{"formula": "CsBaTmCl6", "sg": "P-31c", "xc": "r2SCAN+rVV10 shifted to the HSE06 gap", "RI (long-wavelength limit)": 1.61, "high-frequency dielectric constant ε∞": 2.60, "index of refraction n for 589 nm light": 1.63, "long-wavelength birefringence": 0.022, "optical anisotropy Δn (589 nm)": 0.024, "Vd": 44}
{"formula": "Li2AgNiF6", "sg": "P1", "xc": "r2SCAN+U shifted to the HSE06 gap", "RI (long-wavelength limit)": 1.68, "high-frequency dielectric constant ε∞": 2.81, "index of refraction n for 589 nm light": 1.81, "long-wavelength birefringence": 0.227, "optical anisotropy Δn (589 nm)": 0.349, "direct absorption onset at α = 1 μm⁻¹ [eV]": 2.48}
{"formula": "K3TbBi2Te6", "sg": "No. 12", "xc": "r2SCAN+rVV10 shifted to the HSE06 gap", "RI (long-wavelength limit)": 3.01, "high-frequency dielectric constant ε∞": 9.09, "index of refraction n for 589 nm light": 3.74, "long-wavelength birefringence": 0.352, "optical anisotropy Δn (589 nm)": 0.819, "direct absorption onset at α = 1 μm⁻¹ [eV]": 2.48}
{"formula": "Sm(BH4)3", "sg": "No. 226", "xc": "r2SCAN shifted to the HSE06 gap", "remark": "4f levels left out", "RI (long-wavelength limit)": 1.61, "high-frequency dielectric constant ε∞": 2.60, "index of refraction n for 589 nm light": 1.64, "Vd": 34, "direct absorption onset at α = 1 μm⁻¹ [eV]": 5.82, "calculated absorption threshold measured from the band-gap energy [eV]": 0.00}
{"formula": "HgCoPuO6", "sg": "P-31c", "xc": "r2SCAN+U shifted to the HSE06 gap", "RI (long-wavelength limit)": 2.58, "high-frequency dielectric constant ε∞": 6.64, "index of refraction n for 589 nm light": 2.90, "long-wavelength birefringence": 0.226, "optical anisotropy Δn (589 nm)": 0.286, "direct absorption onset at α = 1 μm⁻¹ [eV]": 2.22}
{"formula": "CsHgVCl6", "sg": "No. 5", "xc": "r2SCAN+U+rVV10 shifted to the HSE06 gap", "RI (long-wavelength limit)": 1.75, "high-frequency dielectric constant ε∞": 3.06, "index of refraction n for 589 nm light": 1.79, "long-wavelength birefringence": 0.054, "optical anisotropy Δn (589 nm)": 0.065, "Vd": 23}
{"formula": "Hf2Pd2AlSb", "sg": "No. 122", "xc": "r2SCAN shifted to the HSE06 gap", "RI (long-wavelength limit)": 4.23, "high-frequency dielectric constant ε∞": 17.9, "index of refraction n for 589 nm light": 4.85, "long-wavelength birefringence": 0.036, "optical anisotropy Δn (589 nm)": 0.238, "direct absorption onset at α = 1 μm⁻¹ [eV]": 1.00}
{"formula": "HgCd3Se4", "sg": "No. 215", "xc": "r2SCAN+rVV10 shifted to the HSE06 gap", "RI (long-wavelength limit)": 2.67, "high-frequency dielectric constant ε∞": 7.15, "index of refraction n for 589 nm light": 2.78, "direct absorption onset at α = 1 μm⁻¹ [eV]": 1.09, "calculated absorption threshold measured from the band-gap energy [eV]": 0.02, "direct absorption onset at α = 10 μm⁻¹ [eV]": 2.46}
{"formula": "KCo5S8", "sg": "No. 12", "xc": "r2SCAN shifted to the HSE06 gap", "RI (long-wavelength limit)": 3.72, "high-frequency dielectric constant ε∞": 13.9, "index of refraction n for 589 nm light": 4.50, "long-wavelength birefringence": 0.398, "optical anisotropy Δn (589 nm)": 1.039, "direct absorption onset at α = 1 μm⁻¹ [eV]": 1.61}
{"formula": "DyCu2InO4", "sg": "No. 164", "xc": "r2SCAN shifted to the HSE06 gap", "RI (long-wavelength limit)": 2.06, "high-frequency dielectric constant ε∞": 4.23, "index of refraction n for 589 nm light": 2.13, "long-wavelength birefringence": 0.143, "optical anisotropy Δn (589 nm)": 0.180, "direct absorption onset at α = 1 μm⁻¹ [eV]": 3.08}
{"formula": "Sr2HfSnO6", "sg": "No. 225", "xc": "r2SCAN shifted to the HSE06 gap", "RI (long-wavelength limit)": 1.92, "high-frequency dielectric constant ε∞": 3.67, "index of refraction n for 589 nm light": 1.94, "Vd": 46, "direct absorption onset at α = 1 μm⁻¹ [eV]": 6.42, "calculated absorption threshold measured from the band-gap energy [eV]": 0.65}
{"formula": "NaSH·H2O", "sg": "C2/m", "xc": "r2SCAN+rVV10 shifted to the HSE06 gap", "RI (long-wavelength limit)": 1.60, "high-frequency dielectric constant ε∞": 2.55, "index of refraction n for 589 nm light": 1.63, "long-wavelength birefringence": 0.056, "optical anisotropy Δn (589 nm)": 0.063, "Vd": 31}